Ir3Au in P4/mmm; OFR2; enthalpy of formation: 0.19 eV/atom